Calculated properties

GGA-PBEsol run on AlCuPt2 (P4/mmm) finished: elastic Debye temperature = 352.5 K